At the r2SCAN+rVV10 level, CsTlNbCl6 (cesium thallium niobium chloride) (C2/c) shows an electron mass (at 12° from the normal to the bc plane) of 5.3 m_e, an electron mass (at 12° from c) of 13 m_e and an electron mass (along b) of 16 m_e. According to r2SCAN+rVV10, Rb2ZnTiS4 (Fddd) has an electron mass (along a) of 1.3 m_e, an electron mass (along c) of 3.3 m_e and an electron mass (along b) of 5.6 m_e. According to DFT-r2SCAN, AlP2O6F (C2/c) has an electron mass (at 4° from [10−1]) of 0.55 m_e and an electron mass (across that direction) of 0.54 m_e. At the DFT-r2SCAN level, BaSnPoO6 (P312) shows an electron mass (in the ab plane) of 0.57 m_e and an electron mass (along c) of 0.80 m_e. At the DFT-r2SCAN level, ScRhO3 (P21/c) shows an electron mass (normal to the ab plane) of 3.0 m_e, an electron mass (along b) of 7.5 m_e and an electron mass (along a) of 11 m_e. According to r2SCAN+rVV10, SeO2 (Cc) has an electron mass (along c) of 1.1 m_e, an electron mass (along b) of 1.4 m_e and an electron mass (normal to the bc plane) of 19 m_e. At the r2SCAN+rVV10 level, NaPb2SbBr8 (P2/m) shows an electron mass (at 10° from [10−1]) of 0.56 m_e, an electron mass (at 13° from [101]) of 1.1 m_e and an electron mass (along b) of 6.5 m_e. According to r2SCAN+U, MnAs2O4 (P42/mbc) has an electron mass (in the ab plane) of 1.3 m_e and an electron mass (along c) of 0.79 m_e. At the DFT-r2SCAN level, CeBeSc2N4 (Cmcm) shows an electron mass (along a) of 1.4 m_e, an electron mass (along b) of 1.6 m_e and an electron mass (along c) of 34 m_e. At the r2SCAN+rVV10 level, C18H20Cl6N2O2Pt (P-1) shows an electron mass (along b) of 0.64 m_e and an electron mass (at 12° from a) of 6.2 m_e. At the DFT-r2SCAN level, NaThON (R-3m) shows an electron mass (in the ab plane) of 0.50 m_e and an electron mass (along c) of 0.61 m_e. At the DFT-r2SCAN level, Sr3SiO5 (I4/mcm) shows an electron mass (in the ab plane) of 0.48 m_e and an electron mass (along c) of 0.44 m_e.